cubic Y₂O₃ [Ia-3], Cl substituting for O, charge -1, spin 1, about C1 symmetry, nucleus: Y with 5 O at 2.18 to 2.45 Å and 1 Cl at 2.66 Å, with the most spin | hybrid DFT (HSE06) (remark: hardly checked against measurements for such a metal; the orbital term is left out, and may be large; the isotropic part lacks core polarization) | isotropic part of the ⁸⁹Y hyperfine tensor -44.4 MHz | Y-89 axial HFCC b (A∥ = a_iso + 2b) -2.42 MHz